Calculated properties

At the OFR2 level, CuInGa₄O₈ in F-43m shows a mean density of states in a window of roughly ±0.4 eV centred on E_F of 0.463 states/eV per atom, a spin polarisation of the electronic states near the Fermi level of -14.08 % and a largest local spin magnetic moment μ_spin of 0.100 μB.
At the r2SCAN+SOC level, the neutral indium vacancy in AgIn₂ in Fm-3m (In-rich limit, 24-atom supercell) (remark: doubtful) shows a formation energy E_f of 1.05 eV.
At the PBEsol level, the (100) facet of MgSnP in P4/nmm (4.4 Å thick film) shows a γ_surf of 0.56 J m-2.
According to r2SCAN+SOC, the (100) surface of BaCa in P4/nmm (9.3 Å film) has a mean density of states in a window of roughly ±0.2 eV centred on E_F of 1.394 states/eV per atom.
According to LDA, the (100) facet of BaPd₂GaSb in P4/nmm (4.6 Å thick film) (remark: doubtful: it includes the strain energy of another functional's geometry) has a γ_surf of 0.94 J m-2.
According to PET-OMat-S (machine-learned potential), an antimony substitutional on iridium in pyrochlore iridate Y₂Ir₂O₇ (sublattice concentration 1/8) has a substitutional energy of -2.20 eV.
According to PBEsol+DMFT, MnCo₂Al in Fm-3m has a maximum dynamically screened moment of a d shell in the paramagnetic state of 3.190 μB and a maximum instantaneous local moment of a d shell of 3.424 μB.
At the PBEsol level, Ni substituting for Fe in FeCo4Ga3 in P4/mmm (1 in 4) (remark: doubtful) shows a M_tot per cell of 17.84 μB.
At the HISS level, a slab model of the (100) surface of Co₂Ge (thickness ≈ 7 Å, Ni substituted for the outermost Co) shows a mean density of states in a window of roughly ±0.2 eV centred on E_F of 0.228 states/eV per atom, a spin polarisation of the electronic states near the Fermi level of 41.07 % and a largest local spin magnetic moment μ_spin of 1.858 μB.
According to v2-sregTM, SrY₃Au₄Al₄ in Pm has a mean density of states in a window of roughly ±0.4 eV centred on E_F of 0.556 states/eV per atom.
At the r²SCAN level, Ni substituting for Si in ε-FeSi in P213 (1 in 16) (remark: doubtful: the cells may be in different spin or electronic states, so their differences needn't come from the stated change) shows a relative variation of the volume per atom of 3.487 %.
According to PBEsol, BaAgCuSb₂ in P4/nmm has an atomic volume of 24.2 Å³/atom.
According to r²SCAN, In substituting for Al (5-fold site) in LaAl3Si in I4mm (1 in 15) has a mean density of states in a window of roughly ±0.4 eV centred on E_F of 0.420 states/eV per atom.
According to PET-OMat-S+D3(BJ) (machine-learned potential), Cu substituting for Cd (site 1 of 3) in Cd5S3Se2 in C2 (1 in 15) has a substitutional energy of 1.34 eV.
According to PET-OMat-S (machine-learned potential), a lithium substitutional on palladium in CaPd₄Sn₂ in I4/mcm (sublattice concentration 1/16) has a substitutional energy of -0.13 eV.
According to r²SCAN, the (10-11) facet of hcp Al (15.3 Å thick film) has a nearest-neighbor distance averaged over all atoms of 2.820 Å, a z_max − z_min of the slab's atomic positions of 13.39 Å and a closest atom–atom distance of 2.818 Å.